DFT results

| formula | system | functional | remark | smallest-magnitude principal value of the ¹⁷⁷Hf hyperfine tensor [MHz] | intermediate-magnitude principal value of the ¹⁷⁷Hf hyperfine tensor [MHz] | ¹⁷⁷Hf principal hyperfine coupling constant (largest in magnitude) [MHz] |
|---|---|---|---|---|---|---|
| monoclinic HfO<sub>2</sub> | strontium-tantalum pair (SrHf–TaHf), charge -2, spin 1/2, about C1 symmetry, nucleus: Hf with 7 O at 2.05 to 2.23 Å, 3.4 Å from the atom with the most spin | hybrid DFT (HSE06) | hardly checked against measurements for such a metal; the isotropic part lacks core polarization | 18.3 | 19.0 | 19.5 |